Calculated properties

We ran r²SCAN+rVV10 on the (100) surface of ZnSiBi2 (I-42d) and found that its surface energy γ is 0.62 J m⁻².